Formula  System  Method  Remark  Si–N distance for the scissile bond (attacked to departing atom) [angstrom]  Internuclear distance r between the attacked silicon and the sulfur of the attacking molecule [angstrom]  Distance between the S of the molecule and the transferred H [angstrom]  Distance between the leaving-group nitrogen and the transferring hydrogen [angstrom]
Si₂N₂O in non-crystalline form  reaction Si-N + H2S → Si-SH + H-N of one molecule with one Si-N bond, at one 1.72 Å bond picked for a low transition state, with the attacked Si bonded to 1 O and 3 N, and the leaving N to 3 Si at angles of 87° and 122° to the bond, with the molecule beside it, before it reacts  r²SCAN+rVV10  a learned potential made the glass  1.72  3.45  1.34  2.15